Computed values

When In5Sn (space group No. 155) is calculated with r2SCAN, the CIELAB lightness L* is 97, the colour parameter a* is 0.00, the b* is 0.00 and the CIELAB chroma C* is 0.00.